DFT results

Q: What does HSE06 hybrid DFT give for MgZn3S2Se2 (Pm)?
A: The atomic volume is 22.3 Å^3/atom.

Q: What does optB88-vdW+SOC give for Hf2TaVS4Se4 (C2/m)?
A: The electronic density of states near the Fermi level (within about 0.4 eV) is 0.404 states/eV per atom, the maximum local spin moment is 1.620 μB and the maximum absolute site-resolved orbital moment m_orb is 0.032 μB.